Simulation summary

| formula | symmetry | system | method | remark | result |
|---|---|---|---|---|---|
| LaHgGa | P63/mmc | on the lattice of LaZnGa | HISS | - | average DOS within approximately ±0.2 eV of the Fermi level 0.479 states/eV per atom |
| UAuGa | #194 | - | PBEsol+D3(BJ)-ATM | - | average DOS within approximately ±0.2 eV of the Fermi level 1.307 states/eV per atom; spin polarization near the Fermi level 48.10 %; max. atomic spin moment m$_s$ 2.070 Bohr magnetons |
| Pt$_7$Al | #225 | on the lattice of Hg7Al | DFT (PBEsol) | - | average DOS within approximately ±0.2 eV of the Fermi level 1.897 states/eV per atom |
| Ta2W3Mo2 | R-3m | - | DFT (LDA) | - | average DOS within approximately ±0.2 eV of the Fermi level 0.415 states/eV per atom |
| CaZnSi | #187 | - | hybrid DFT (HSE06) | - | average DOS within approximately ±0.2 eV of the Fermi level 0.315 states/eV per atom; mean Fermi speed 5.313 10⁵ m/s |
| PtNiAl2 | Fm-3m | - | SCAN | - | average DOS within approximately ±0.2 eV of the Fermi level 0.378 states/eV per atom; mean Fermi speed 8.128 10⁵ m/s |
| Ta$_8$Sb | #139 | - | AM05 | - | average DOS within approximately ±0.2 eV of the Fermi level 0.988 states/eV per atom |
| V$_4$Mo$_3$Ru | #123 | - | DFT (LDA) | - | average DOS within approximately ±0.2 eV of the Fermi level 0.646 states/eV per atom |
| tetragonal Cr$_2$B | - | +2% biaxial strain in the (001) plane | hybrid DFT (HSE06) | - | average DOS within approximately ±0.2 eV of the Fermi level 0.376 states/eV per atom; E$_{strain}$ 13.15 meV per atom; average in-plane stress (tensile positive) 11.14 GPa |
| InMnAu2 | Fm-3m | on the lattice of MgMnAu2 | r2SCAN+SOC | - | average DOS within approximately ±0.2 eV of the Fermi level 0.330 states/eV per atom; max. atomic spin moment m$_s$ 4.039 Bohr magnetons; highest atom-resolved orbital moment m$_L$ in absolute value 0.015 Bohr magnetons |
| Hf$_2$ZnC | #194 | - | DFT (LDA) | - | average DOS within approximately ±0.2 eV of the Fermi level 0.619 states/eV per atom |
| Ti$_2$CuAl | #47 | at 8 GPa | DFT (PBEsol) | - | average DOS within approximately ±0.2 eV of the Fermi level 0.828 states/eV per atom |
| CoCu$_5$Pd$_3$ | #44 | - | DFT (r2SCAN) | - | average DOS within approximately ±0.2 eV of the Fermi level 0.431 states/eV per atom; spin polarization near the Fermi level -29.05 %; max. atomic spin moment m$_s$ 2.166 Bohr magnetons |
| FeCoPt$_4$Ni$_4$ | #99 | - | hybrid DFT (HSE06) | - | average DOS within approximately ±0.2 eV of the Fermi level 0.361 states/eV per atom; spin polarization near the Fermi level -40.38 %; max. atomic spin moment m$_s$ 3.421 Bohr magnetons |
| LaO$_3$ | #63 | - | DFT (r2SCAN) | - | average DOS within approximately ±0.2 eV of the Fermi level 0.201 states/eV per atom |
| YbRuIn$_2$ | #63 | on the lattice of YbNiIn2 | HSEsol | - | average DOS within approximately ±0.2 eV of the Fermi level 0.569 states/eV per atom |
| MoFeGa | I4mm | - | r2SCAN+SOC | doubtful | average DOS within approximately ±0.2 eV of the Fermi level 0.688 states/eV per atom |
| NbOs3 | Pm-3m | - | MS2 | - | average DOS within approximately ±0.2 eV of the Fermi level 1.052 states/eV per atom; mean Fermi speed 4.872 10⁵ m/s |
| InTe$_2$ | #164 | - | DFT (PBEsol) | - | average DOS within approximately ±0.2 eV of the Fermi level 0.534 states/eV per atom; mean Fermi speed 8.178 10⁵ m/s; polycrystalline shear modulus in the Voigt-Reuss-Hill approximation 16.85 GPa; Hill-averaged Young's modulus 45.74 GPa; c$_{11}$ 76.91 GPa; c$_{12}$ 40.46 GPa |
| PtPd5 | P-62m | - | DFT (PBEsol) | - | average DOS within approximately ±0.2 eV of the Fermi level 2.228 states/eV per atom |
| MgYRh$_2$Ga$_2$ | #164 | - | DFT (LDA) | - | average DOS within approximately ±0.2 eV of the Fermi level 0.326 states/eV per atom |
| V3Rh | Pm-3n | - | DFT (PBEsol) | doubtful | average DOS within approximately ±0.2 eV of the Fermi level 0.806 states/eV per atom |
| FeTa$_2$Ga$_2$ | #127 | - | DFT (r2SCAN) | - | average DOS within approximately ±0.2 eV of the Fermi level 0.432 states/eV per atom; spin polarization near the Fermi level -6.05 %; max. atomic spin moment m$_s$ 2.679 Bohr magnetons |
| Pt$_4$Co$_4$Ga | #139 | - | DFT (PBEsol) | - | average DOS within approximately ±0.2 eV of the Fermi level 0.944 states/eV per atom; spin polarization near the Fermi level -57.32 %; max. atomic spin moment m$_s$ 1.740 Bohr magnetons; spin-orbit-induced magnetic anisotropy energy (positive for an easy axis) 0.375 meV per atom; magnetocrystalline anisotropy energy density (positive for an easy axis) 4.624 MJ/m³; local orbital moment on the most magnetic species 0.058 Bohr magnetons |